Simulation summary

formula & space group & method & E$_{f}$ [eV per atom] \\
\hline
Li$_{3}$SbSeS$_{3}$ & Cm & PET-OMat-S+D3(BJ) (machine-learned potential) & -0.91 \\